Computed values

Crystal; Case; Functional; Remark; Activation barrier from the separately adsorbed reactants [eV]
reaction of a surface-bound acac ligand with one O adatom yielding surface-bound CH₃C(O)CHC(CH₂)O and OH on the (100) face of Rh; acac: acetylacetonate; optB88-vdW//rev-vdW-DF2; the same calculation in rev-vdW-DF2 missed its lab check; 0.87